formula	symmetry	system	observed	theory	remark	result
NbTa3As4Se4	C2, no. 5	-	-	PBEsol	doubtful: the cell and its end members may not have kept one structure	energy of mixing ΔE_mix (reference states: TaAsSe and NbAsSe, both in space group Immm) -1.365 meV/atom
TlKS (100) surface	P21/m, no. 11	22.2 Å film	-	vdW-DF3-opt1	-	ionization potential 3.5 eV
MoCr2S2Se4	P3m1, no. 156	-	-	HISS	doubtful: a missing or small moment may come from starting with too little spin, or none	calculated band gap 0.7 eV
Ir2YO6	-	thin (11-20)-oriented layer, about 10 Å thick (on the ordered crystal's own axes), with C for the outermost O	-	PBEsol	-	work function φ 5.4 eV
MgCd3STe3	R3m	(11-20) surface, 4.5 Å film	-	HSE06	-	calculated direct band gap 3.047 eV
AuPd2Hf2	-	thin (001)-oriented layer, about 10 Å thick (on the ordered crystal's own axes)	-	HISS	-	electronic density of states near the Fermi level (within about 0.2 eV) 0.410 states/eV per atom
Cd2KCsP2 (11-20) surface	P-3m1, no. 164	8.8 Å film	-	TPSS	-	electron affinity χ 2.3 eV
Cu3SmBa2O6	P4/mmm, no. 123	-	a = 3.884, c = 11.822 Å (tetragonal, oxygen-deficient)	PBEsol	-	lattice parameter along the a axis 3.838 angstrom; lattice parameter c 11.86 angstrom; density 6.766 g/cc; average nearest-neighbor distance 2.071 angstrom; shortest interatomic distance 1.785 angstrom